Simulation summary

cubic Ba3EuO4 (space group Pm-3m, cubic) by MACE-MPA-0 (machine-learned potential) -> θD from the mean sound velocity 301.0 K
tetragonal Rb2TaNbO6 (space group I4mm, tetragonal) by DFT-PBE -> atomic volume 17.0 Å^3/atom
orthorhombic CuGaSSe (space group I212121, orthorhombic), Zn replacing Ga, 1 in every 8 substituted by PET-OMat-S (machine-learned potential) -> substitution energy E_sub -0.02 eV
monoclinic WSTe (space group Pm, monoclinic) by PBE+D3(BJ) -> mean interlayer distance 6.568 angstrom